Simulation summary

formula; symmetry; case; measured; method; result
Mn4Ir3Al4; No. 123; (102) facet; -; r2SCAN; surface energy 1.8 J/m²
AgAlI4; No. 82; -; -; the RPA on the volume (on r2SCAN's orbitals); volume by the RPA 38.41 Å³ per atom
chromium heminitride; No. 58; double counting: fixed, bands: r2scan, kelvin: 600; -; r2SCAN+DMFT at 600 K with a fixed double counting; magnetic ions' share of the states at the poorer edge of the gap by DMFT, taken as 0 if there is no gap or a wide band sets it 0.00 %
Sr2FeAuS4; Pm; -; -; r2SCAN; magnetic moment 0.0 μB per atom
CuIn5S8; F-43m; -; Cu0.5In2.5S4 (alloy, spinel, Fd-3m): density = 4.85 g/cm³ (X-ray density); r2SCAN+rVV10; "density 4.87 g/cm³; energy above competing phases -15 meV/atom; cohesive energy 3.75 eV/atom"
Na3CdOF3; No. 123; -; -; an optimally tuned hybrid (PBE-based); "tuned share of exact exchange at short range 22.8 %; spread of the Wannier function that it's tuned on 1.16 Å²"
Ba3Nb2Mo2O12; I41/amd; -; -; r2SCAN; "density 6.25 g/cm³; cohesive energy 6.23 eV/atom"
CdGaAsO; No. 186; -; -; r2SCAN+rVV10; magnetic moment 0.0 μB per atom
rhombohedral nickel subselenide; -; -; density = 7.2 g/cm³ (rhombohedral, pycnometer); r2SCAN; "density 7.46 g/cm³; energy above competing phases -10 meV/atom; cohesive energy 4.09 eV/atom; states at Fermi level 0.43 per eV per atom"
LiTiSCl3; No. 162; carriers: electrons; -; HSE06 with spin-orbit coupling where it matters, over all directions; electron effective mass 0.94 electron masses
FeTeSe; No. 31; -; -; r2SCAN; formation energy -0.2 eV per atom
La2CoTiS5; Pmc21; -; -; r2SCAN+rVV10; "density 5.06 g/cm³; energy above competing phases 75 meV/atom; cohesive energy 5.62 eV/atom"